{"compound": "Ti2V2Cu3", "space_group": "#156", "method": "r2SCAN+SOC", "remark": "doubtful: it includes the strain energy of another functional's geometry", "E_f [eV atom⁻¹]": 0.02}